Computed values

ordered AlSb$_{0.125}$As$_{0.875}$ (F$\bar{4}$3m), Bi$_{Sb}$ defect, atomically ordered alloy | r2SCAN | Bader charge of the Bi atom in charge state 0: -1.84 e
zinc-blende GaAs (F-43m), As on Ga's site next to a vacancy of Ga, net spin 2 μB at charge +1 and 1 μB at charge 0 | r2SCAN (remark: the same atoms are lower as another defect; the spin is unsure; depends on the cell's size; this method missed its lab check) | (+/0) thermodynamic transition level above the valence band edge: 0.01 eV | (+/0) thermodynamic transition level below the conduction band edge: 0.95 eV
α-SnO (P4/nmm), H$_{i}$-F$_{O}$, C1 geometry, q = +2 | HSE06 at r2SCAN's lattice | d(H–O) at the defect (72-atom host supercell, 1 k-point): 0.980 Å | length of the shortest F–Sn bond at the defect center in a supercell of 72 lattice sites with single-k-point sampling: 2.254 Å
RuTi (Pm-3m), Rh on Ti's site | optB86b-vdW on r2SCAN geometries (remark: not checked against measurements) | solution energy of Rh relative to bulk Rh and bulk Ti: 2.40 eV
gas-phase ligand exchange between HfI$_{4}$ and BCl$_{3}$ to form HfClI$_{3}$ and BCl$_{2}$I | PW6B95-D3(BJ)//ωB97X-D3(BJ) (remark: not checked against measurements) | ΔH$_{TS}$ (298 K, singlet, step 1 of 2, vs. separated reactants): 10.1 kJ mol⁻¹
(110) facet of ZnF$_{2}$, reaction Zn* + 2 F* + 2 PMe3(g) → Zn vacancy + ZnF2(PMe3)2(g) at a top Zn atom (originally bonded to 5 F), in-plane supercell area: 1.65 nm2 | ωB97M-V//r2SCAN+rVV10 (remark: not checked against measurements) | overall reaction energy per removed atom: 2.01 eV
beta-Ga2O3 (C2/m), Cl on O's site next to Fe on Ga's site, charge +1, spin 5/2, on the O site with 3 Ga at a mean 1.91 Å and the Ga site with 6 O at a mean 2.00 Å, about C1 symmetry, nucleus: Cl with 2 Ga at 2.27 to 2.40 Å and 1 Fe at 2.40 Å, part of the defect, 2.4 Å from the atom with the most spin | PBEsol on HSE06 geometries | C$_{Q}$(³⁵Cl): -15.3 MHz | Voronoi atomic spin population ρ: 0.076 electrons
atomic H adsorbed on Al/Ni-terminated NiAl(110) precovered with 4.9 Al(CH$_{3}$) per nm², periodic surface cell of 1.64 square nanometres | rev-vdW-DF2 | Bader charge on the adsorbate (net): -0.41 e | work function shift upon adsorption: 0.02 eV | highest-frequency harmonic mode of the adsorbate: 1063 cm⁻¹